{"compound": "crystalline Zr3Nb gate on amorphous ZrO2, with 4.5 interfacial O atoms per nm²", "method": "DFT (r2SCAN)", "remark": "a learned potential made the glass; this method failed its lab check", "effective work function [eV]": 3.542}
{"compound": "substitutional In at the Ag(111)/Si(111) interface, on the Si site", "system": "1.95×10¹⁴ per cm²", "method": "DFT (r2SCAN)", "remark": "another sort of site lies lower; a lone dopant may differ; an idealized interface; this method failed its lab check", "energy relative to the main interface site (in place of Ag, in the second atomic layer of Ag) [eV]": -1.10, "energy relative to the main interface site (in place of Ag, in the interior of Ag) [eV]": -1.03}
{"compound": "Pmc2_1 AlGaN2 (100) [wurtzite (11-20)] on Pnna SnWO4 (010)", "method": "r2SCAN+rVV10", "work of separation [J/m²]": 1.00, "shortest distance across [Å]": 1.86, "interface dipole [eV]": 1.37}
{"compound": "Fm-3m HfO2 (111)/I4_1/a HfGeO4 (112) heterojunction", "method": "r2SCAN+rVV10 with HSE06 band edges", "valence offset (film less substrate) [eV]": 0.32, "conduction offset (film less substrate) [eV]": -0.49}